Simulation summary

formula; space group; system; theory; remark; result; experiment
Ba2Ag2PSb; P-6m2; on the lattice of Ba2Ag2PAs; optB88-vdW; doubtful; DOS within ~0.2 eV of EF 0.108 states/eV per atom; -
chalcopyrite beryllium silicon nitride; -; ε_[001] = -1.2%, uniaxial; PBE; -; "elastic strain energy 1.178 meV atom⁻¹; stress along the uniaxial loading direction (positive for tension) -3.573 GPa"; -
tetragonal AgBS2; I-42d, no. 122; -; rSCAN; -; calculated lowest direct band-gap energy E_dir 2.570 eV; -
trigonal Cd6S3Se2Te; P3m1, no. 156; -; Stillinger-Weber (force field); without LO-TO splitting; maximum zone-center phonon frequency (no LO-TO splitting) 364 cm-1; -
trigonal Co2RhRu; P3m1, no. 156; ε_biax = +1.5% in the (0001) plane; rSCAN; -; net spin moment 0.91 μB/atom; -
trigonal La2Lu2O9Y2; P3m1, no. 156; ε_[0001] = +2.4%, uniaxial; r2SCAN; -; cell volume per atom 14.4 Å³/atom; -
orthorhombic S2Se2Sn5Te; Imm2, no. 44; ε_biax = -0.75% in the (010) plane; PET-OMat-S (machine-learned potential); -; cell volume per atom 27.6 Å³/atom; -
orthorhombic MgO2Sr; Pnma, no. 62; -; r2SCAN; -; cell volume per atom 13.8 Å³/atom; -
C15 Cr2Nb; Fd-3m, no. 227; ε_biax = +2% in the (111) plane; PBEsol; -; "DOS within ~0.2 eV of EF 1.063 states/eV per atom; elastic strain energy 10.55 meV atom⁻¹; average in-plane normal stress (+ tensile, − compressive) 6.074 GPa"; -
tetragonal NbO6Pb2Ru; I4/m, no. 87; -; MACE-MPA-0 (machine-learned potential); without LO-TO splitting; maximum zone-center phonon frequency (no LO-TO splitting) 665 cm-1; -
rhombohedral Al2NP; R3m, no. 160; ε_[1-100] = -0.8%, uniaxial; PBEsol; -; "elastic strain energy 0.382 meV atom⁻¹; stress along the uniaxial loading direction (positive for tension) -1.119 GPa"; -
YTlO3; R32; -; SevenNet-0 (machine-learned potential); -; compression modulus 118 GPa; -
monoclinic GeSn5; Cm, no. 8; -; PBE; -; DOS within ~0.4 eV of EF 0.124 states/eV per atom; -
tetragonal N5Sc4Y; I4/mmm, no. 139; -; PET-OMat-S (machine-learned potential); -; lowest zone-center optical phonon frequency (negative if imaginary) 126.2 cm-1; -
Al2SeS; -; sheet, -0.75% biaxial strain in its plane; HSE06; doubtful; EA 3.84 eV; -
CdNiO2; P3m1; -; LDA; -; "average Fermi velocity 1.748 10⁵ m/s; degree of spin polarisation around EF -70.81 %; maximum site-projected spin moment 1.389 μB"; -
orthorhombic AlAs2Ga6InSb6; Imm2, no. 44; ε_[010] = -2.4%, uniaxial; r2SCAN; -; "a-axis lattice constant 8.620 angstrom; unit-cell edge length b 8.403 angstrom; c 12.31 angstrom; mass per unit volume 5.367 g cm⁻³; mean nearest-neighbour distance 2.582 angstrom; shortest bond length from Sb to its first coordination sphere 2.617 angstrom"; -
tetragonal lithium indate (LiInO2); I41/amd, no. 141; -; PBEsol; -; static dielectric constant ε0 23.2; -
orthorhombic ordered AlP0.4As0.6; Imm2, no. 44; -; WC; -; cell volume per atom 22.2 Å³/atom; -
tetragonal Nb2O9Pb3Sn; P4/mmm, no. 123; -; MACE-MPA-0 (machine-learned potential); -; ΔEf -1.89 eV/atom; -
HfWCN; P3m1; -; r2SCAN; -; "DOS within ~0.2 eV of EF 0.359 states/eV per atom; average Fermi velocity 3.691 10⁵ m/s"; -
tetragonal AgBiO2; P4mm, no. 99; -; PBE+D3(BJ); -; ΔEf -0.57 eV/atom; -
gamma-trigermanium tetranitride; Fd-3m, no. 227; -; PET-MAD-S 1.6+D3(BJ) (machine-learned potential); -; compression modulus 241 GPa; bulk modulus 296 GPa (γ)
tetragonal CuMg4O5; I4/mmm, no. 139; ε_biax = +2% in the (001) plane, all other strains zero; PBEsol; -; "DOS within ~0.2 eV of EF 0.320 states/eV per atom; elastic strain energy 7.960 meV atom⁻¹; average in-plane normal stress (+ tensile, − compressive) 6.890 GPa"; -
BiTaS2; R-3m; -; PET-OMAD-S (machine-learned potential); -; "elastic stiffness constant C44 16.76 GPa; Voigt-Reuss-Hill Poisson ratio ν_VRH 0.338; polycrystalline P-wave velocity 3.812 km s⁻¹; transverse acoustic velocity vT in polycrystalline form 1.886 km s⁻¹; ΘD (elastic) 234.7 K"; -
trigonal MoS6W2; P3m1, no. 156; -; GFN1-xTB (tight binding); doubtful: it relaxed to a cell whose proportions differ from the given one's by over 8%; lowest zone-center optical phonon frequency (negative if imaginary) 21.00 cm-1; -
AlPbO2; P63/mmc; -; PBE; -; cell volume per atom 19.7 Å³/atom; -
L12 Pt3In; Pm-3m; -; LDA; -; "elastic stiffness constant C44 100.8 GPa; Voigt-Reuss-Hill Poisson ratio ν_VRH 0.354; polycrystalline P-wave velocity 4.350 km s⁻¹; transverse acoustic velocity vT in polycrystalline form 2.066 km s⁻¹; ΘD (elastic) 276.5 K"; Debye temperature 272 K (Cu3Au type, calorimetric, extrapolated to 0 K)
Fe2CoNi; Imm2; -; PET-OMat-S (machine-learned potential); -; ΔEf 0.04 eV/atom; -
monoclinic Hf2Li6O7; C2/c, no. 15; ε_[100] = -1.2%, uniaxial; PBE; -; cell volume per atom 10.3 Å³/atom; -
SrAg2O2; I41/amd; -; r2SCAN; -; "a-axis lattice constant 5.613 angstrom; c 10.59 angstrom; mass per unit volume 6.677 g cm⁻³; mean nearest-neighbour distance 2.157 angstrom"; -
trigonal C7GePb2Si6; P3m1, no. 156; ε_biax = -3.6% in the (0001) plane; GFN1-xTB (tight binding); -; calculated Eg 0.00 eV; -